First-principles data

According to LDA, a 2D form of lead iodide (PbI2) (-0.5% biaxial strain in its plane) has an electron effective mass m* of 0.23 m0.

At the GLLB-SC level, V2MoO8 (Cmm2) (+1.5% uniaxial strain along [100]) shows an electron effective mass m* of 1.04 m0.

According to WC, Au2SiSe3 (Cmc21, #36) has an electron effective mass m* of 0.45 m0.

At the PBEsol level, Sr2GeO2Se2 (C2/m, #12) (remark: doubtful) shows an electron effective mass m* of 0.24 m0.

According to PBEsol, ScHOSe (P21/m) has an electron effective mass m* of 1.16 m0.

According to r2SCAN+D4, C10H2I2O2S2 (P21/c) (at 1.5 GPa) has an electron effective mass m* of 2.27 m0.

According to r2SCAN, Li5HF4 (R-3m, #166) (+3% biaxial strain in the (0001) plane) has an electron effective mass m* of 0.75 m0.

At the PBEsol level, calcite-type iron borate (remark: doubtful) shows an electron effective mass m* of 1.72 m0.

At the rSCAN level, ordered Ba0.5Sr0.5Pb2O3 (Amm2, #38) shows an electron effective mass m* of 0.39 m0.

At the PBEsol+U level, CaF2 (P42/mnm) shows an electron effective mass m* of 0.60 m0.

At the AM05 level, Hg3HfSe2Br6 (P21/c) (+2.25% shear strain between [100] and [010]) shows an electron effective mass m* of 0.48 m0.

According to HSE06, ZnTe (P6422) (-2.4% biaxial strain in the (11-20) plane) has an electron effective mass m* of 0.09 m0. As measured, unstrained ZnTe (phase not stated) has an electron mass of 0.122 m_e (3.5 K, cyclotron resonance).

According to HSE06, Tl2GeSe3 (P-1, #2) (-1.5% biaxial strain in the (001) plane) has an electron effective mass m* of 0.38 m0.

At the mBJ level, SnHfBa3O7 (I4mm, #107) shows an electron effective mass m* of 0.62 m0.

At the revTPSS level, FePTe (P21/c, #14) shows an electron effective mass m* of 1.19 m0.

According to rev-vdW-DF2, In2BaO4 (R-3m, #166) has an electron effective mass m* of 0.37 m0.